V<sub>3</sub>NiAl<sub>2</sub>B (space group #227) was studied in PBE, where its a equals 11.17 Å.
L12 MgAg<sub>3</sub> was studied in PBE, where its single-crystal elastic constant C44 equals 42.50 GPa, its Poisson's ratio ν<sub>H</sub> in the Hill approximation equals 0.343, its polycrystalline P-wave velocity equals 3.780 km/s, its transverse sound velocity v<sub>t</sub> of the polycrystalline aggregate equals 1.849 km/s and its elastic Debye temperature θ<sub>D</sub> equals 235.8 K.
Within r²SCAN, Ga<sub>2</sub>PSb (space group #156) (in the Al<sub>2</sub>PSb lattice) is found to have an average DOS within approximately ±0.2 eV of the Fermi level of 0.023 states/eV per atom.
SbBP<sub>2</sub> (space group #156) was studied in LDA (remark: doubtful: it includes the strain energy of another functional's geometry), where its ΔE<sub>f</sub> equals 0.2 eV/atom.
Within GFN1-xTB (tight binding), rutile TiO2 (space group P42/mnm) is found to have a min. optical phonon freq. at Γ (imag. as negative) of -176.1 cm^-1.
Within PBEsol, HfZrSn<sub>2</sub>S<sub>8</sub> (space group #12) is found to have a computed smallest direct gap of 0.231 eV.
Experimentally, V6Ni16Si7 (Fm-3m) has a = 11.153 Å (Th6Mn23 type (G phase)). V<sub>6</sub>Ni<sub>16</sub>Si<sub>7</sub> (space group #225) was studied in PBE, where its a equals 11.04 Å.
Within r²SCAN, Pd8Pb3Si (space group P-6m2) (at 8 GPa) is found to have an a of 4.472 Å, a cell parameter along the c axis of 11.36 Å, a theoretical density of 12.67 g/cm3, a mean nearest-neighbour (NN) spacing of 2.598 Å, a smallest first-neighbour distance of lead of 2.582 Å and a distance from Pb to its farthest first-shell neighbor of 3.032 Å.